Computed values

- tetragonal MoGeSi (space group I4mm): RPBE average Fermi velocity 4.123 10⁵ m/s
- cubic Na$_{3}$OI (space group Pm$\bar{3}$m): DFT-PBE lowest optical phonon frequency at Γ (imaginary shown as negative) 95.36 1/cm, average electronic part of the relative permittivity 3.669, n$_{avg}$ (long-wavelength limit, mean over directions) 1.915, Δn (n$_{e}$ − n$_{o}$) 0.000